Computed values

Compound, Functional, Remark, Solute segregation energy from the preferred site in bulk molybdenum (negative for binding) [eV]
diffusion of fluorine along the Σ5 (310)[001] symmetrical tilt grain boundary in body-centered cubic molybdenum, RPBE, the same calculation in r2SCAN missed its lab check, -2.10